DFT results

Task: estimate the LDA result for CdZnSSe in Pmm2, orthorhombic.
Answer: K_0 70 GPa

Q: What does PBE+D3(BJ) give for MoNbS4 in P-6m2?
A: The V/N is 18.0 A^3/atom.

Q: What does r²SCAN give for Ir2NbMoO8 in Pm, monoclinic?
A: The spin polarization P close to the Fermi level is 46.20 %.

Q: What does GGA-PBE give for LuNi4P2 in P4_2/mnm, tetragonal?
A: The formation enthalpy is -0.84 eV atom⁻¹.

Task: estimate the GGA-PBE result for NbV3O8 in Cmmm, orthorhombic.
Answer: longest V–neighbour distance in the first coordination sphere 1.991 Å

Q: What does GGA-PBE give for an ultrathin sheet of SnSSe (remark: doubtful)?
A: The E_vac − E_CBM is 5.10 eV.

Task: estimate the EAM (force field) result for CoNi2Cu2 in R3m, rhombohedral.
Answer: min. optical phonon freq. at Γ (imag. as negative) 77.49 1/cm

Task: estimate the LDA+SOC result for MoRe3S4Te4 in R3m, rhombohedral (-3% biaxial strain in the (0001) plane).
Answer: density of states within about 0.4 eV of the Fermi energy 0.229 states/eV per atom